Computed values

## orthorhombic ZnTa2O5 in Amm2
r2SCAN results
net magnetic moment μ: 0.00 μ_B/atom